When TiW3C2N2 in P3m1 is calculated with GGA-PBEsol, the volume per atom is 10.1 Å3/atom. We ran r2SCAN+D3(BJ) on Mo2WVSe5Te3 in Pm (under an applied pressure of 1.5 GPa) and found that its unit cell dimension a is 5.839 Å, its lattice constant b is 3.372 Å, its cell parameter along the c axis is 13.15 Å, its crystallographic density Dx is 7.721 g cm⁻³, its average nearest-neighbor distance is 2.546 Å and its shortest V–neighbor distance in the first coordination shell is 2.465 Å.